Simulation summary

GGA-PBEsol run on gray tin (Sn) finished: density of states within about 0.2 eV of the Fermi level = 0.096 states/eV per atom